Simulation summary

compound & space group & method & remark & energy of mixing from LaRh2Zn3 and LaRh2In3 in the P6/mmm structure [meV/atom] \\
\hline
La$_2$Rh$_4$ZnIn$_5$ & No. 65 & SG4 & doubtful: it includes the strain energy of another functional's geometry & 5.201 \\